* Ni3In in Pm-3m, (311) surface, 6.7 Å film: DFT (PBEsol) magnetization M 0.2 Bohr magnetons per atom